DFT results

Calculations on the reaction Al(HCOO)3* + 3 H* (on O) → Al vacancy holding 3 H + Al(HCOO)3(g) at a top Al atom (originally bonded to 3 O) on bare (0001) surface of α-Al2O3 (1.37 nm² surface cell) with rev-vdW-DF2//r²SCAN+rVV10 (remark: not checked against measurements) yield a desorption energy of the etch product of 5.68 eV.
With RPBE//r²SCAN+rVV10, we obtain for the reaction Al(Me2amd)* + 2 F* → Al vacancy + AlF2(Me2amd)(g) (Me2amd = N,N'-dimethylacetamidinate) at a top Al atom (originally bonded to 5 F) on amorphous AlF3 (1.39 nm² cell) (remark: not checked against measurements; one site of one small amorphous model) a desorption energy of the etch product of 1.75 eV.
Calculations on the reaction HfCl* + 3 F* → Hf vacancy + HfF3Cl(g) at a top Hf atom (originally bonded to 6 F) on HfF4(100) slab (1.52 nm² surface cell) with ωB97M-V//r²SCAN+rVV10 (remark: not checked against measurements) yield a desorption energy of the etch product of 3.64 eV.
Calculations on the reaction Hf(CH3CN)2* + 4 Cl* → Hf vacancy + HfCl4(CH3CN)2(g) at a top Hf atom (originally bonded to 4 O and 3 Cl) on Cl-terminated (-111) surface of monoclinic HfO2 with 9.2 Cl atoms per nm² (1.31 nm² surface cell) with rev-vdW-DF2//r²SCAN+rVV10 (remark: not checked against measurements; a state may be metastable; includes the strain of a crowded layer; may include a rearrangement of the surface) yield a desorption energy of the etch product of 1.72 eV.
With rev-vdW-DF2//r²SCAN+rVV10, we obtain for the reaction Zr(Me2amd)* + 3 F* → Zr vacancy + ZrF3(Me2amd)(g) (Me2amd = N,N'-dimethylacetamidinate) at a top Zr atom (originally bonded to 6 F) on β-ZrF4 (100) surface (1.54 nm² surface cell) (remark: not checked against measurements) a desorption energy of the etch product of 3.08 eV.
Calculations on the reaction SnCl2* + 2 F* → Sn vacancy + SnF2Cl2(g) at a top Sn atom (originally bonded to 5 O and 1 F) on fluorinated rutile SnO2(110) (9.3 F/nm²) (1.29 nm² surface cell) with r²SCAN+rVV10 (remark: not checked against measurements; a state may be metastable; sensitive to the slab's thickness) yield a desorption energy of the etch product of 2.88 eV.
With RPBE//r²SCAN+rVV10, we obtain for the reaction Ga(HCOO)* + 2 F* → Ga vacancy + GaF2(HCOO)(g) at a top Ga atom (originally bonded to 3 F and 2 O) on fluorinated β-phase Ga2O3(010) with 11.6 F per square nanometre (1.37 nm² surface cell) (remark: not checked against measurements; the surface is metastable, as it has a lower form) a desorption energy of the etch product of 2.43 eV.
With ωB97M-V//r²SCAN+rVV10, we obtain for the reaction Hf(tfac)4* + 4 H* (on O) → Hf vacancy holding 4 H + Hf(tfac)4(g) (tfac = trifluoroacetylacetonate) at a top Hf atom (originally bonded to 6 O) on bare monoclinic HfO2(-111) (1.31 nm² cell) (remark: not checked against measurements; a state may be metastable; crowded by its periodic images) a desorption energy of the etch product of 4.96 eV.
Calculations on the reaction In(C2H5)* + 2 F* → In vacancy + InF2(C2H5)(g) at a top In atom (originally bonded to 3 O and 3 F) on fluorine-terminated bixbyite-type In2O3(111) with a F surface density of 3.4 nm⁻² (1.78 nm² surface cell) with HSE06-D3(BJ)//r²SCAN+rVV10 (remark: not checked against measurements; a state may be metastable) yield a desorption energy of the etch product of 4.66 eV.
With r²SCAN+rVV10, we obtain for the reaction ZnI2* → Zn vacancy + ZnI2(g) at a top Zn atom (originally bonded to 5 F) on ZnF2(110) slab (1.65 nm² surface cell) (remark: not checked against measurements; a state may be metastable) a desorption energy of the etch product of 2.85 eV.
Calculations on the reaction La(Me2amd)* + 2 F* → La vacancy + LaF2(Me2amd)(g) (Me2amd = N,N'-dimethylacetamidinate) at a top La atom (originally bonded to 9 F) on LaF3(0001) slab (1.33 nm² surface cell) with ωB97M-V//r²SCAN+rVV10 (remark: not checked against measurements) yield a desorption energy of the etch product of 6.00 eV.
With ωB97M-V//r²SCAN+rVV10, we obtain for the reaction Mg(C2H5)* + Cl* → Mg vacancy + MgCl(C2H5)(g) at a top Mg atom (originally bonded to 5 Cl) on MgCl2(10-14) slab (1.56 nm² surface cell) (remark: not checked against measurements) a desorption energy of the etch product of 2.86 eV.
With rev-vdW-DF2//r²SCAN+rVV10, we obtain for the reaction HfH3* + F* → Hf vacancy + HfH3F(g) at a top Hf atom (originally bonded to 6 F) on HfF4(100) slab (1.52 nm² surface cell) (remark: not checked against measurements) a desorption energy of the etch product of 3.20 eV.